DFT results

DFT-PBEsol run on tetragonal Sn₄MnTe₅ [I4, tetragonal], Cuᵢ× center, pure-element reservoirs, 30-atom supercell (remark: not the ground state) finished: defect formation enthalpy ΔHf = 1.08 eV
MACE-MPA-0 (machine-learned potential) run on monoclinic InHg₂CuSe₄ [Cm, monoclinic] finished: volume = 28.1 Å³ per atom
DFT-PBEsol run on CuO [I4/m], Al substituting for Cu, 1 in 16 finished: electronic density of states near the Fermi level (within about 0.4 eV) = 0.558 states/eV per atom
DFT-PBEsol run on α-osmium tetraphosphide [P2₁/c, monoclinic], Co_Os center, 1/6 substitution finished: ΔE_sub = 0.32 eV
DFT-PBEsol run on tetragonal Ag₃Te₂(101) slab [P-42₁m, tetragonal], 8.3 Å thin film finished: surface formation energy = 0.30 J m-2
DFT-HSE06 run on orthorhombic AlCrSe₃ [Cmc2₁, orthorhombic], atomically thin sheet, 1 monolayer finished: maximum local spin moment = 3.172 μ_B
MACE-MPA-0+D3(BJ) (machine-learned potential) run on monoclinic Zr₂LaKO₆ [C2/m, monoclinic] finished: volume = 19.0 Å³ per atom
DFT-HSE06 run on L12 Ni₃Ge(311) slab, 6.4 Å thin film finished: theoretical band gap Eg = 0.00 eV
DFT-HSE06 run on tetragonal Ca₃PBrCl₂ [P4/mmm, tetragonal] finished: isotropic shear modulus μ (Hill approximation) = 27.53 GPa, Young's modulus (Voigt–Reuss–Hill average) = 67.45 GPa, mixing energy relative to Ca₃PBr₃ and Ca₃PCl₃ in the Pm-3m structure = 4.102 meV per atom, Poisson's ratio (Hill) = 0.225, polycrystalline P-wave velocity = 5.443 km/s, transverse wave speed cT in a polycrystalline solid = 3.243 km/s
r2SCAN+rVV10 run on monoclinic Al₃PtCo₂ [P2/m, monoclinic] finished: volume = 12.3 Å³ per atom
PET-OMAD-S (machine-learned potential) run on orthorhombic ordered SnS₀.₅Te₀.₅ [Pmc2₁, orthorhombic] finished: E_form = -0.35 eV per atom
PET-OMAD-S (machine-learned potential) run on monoclinic TiRb₂Br₄I₂(010) slab [C2/m, monoclinic], 3.7 Å thin film finished: surface formation energy = 0.08 J m-2